Simulation summary

In3PtPd2Ti3 (space group P-62m)
functional: PBEsol
remark: doubtful: the cell and its end members may not have kept one structure
TiPdIn–TiPtIn mixing energy (P-62m endmembers as reference): 29.48 meV per atom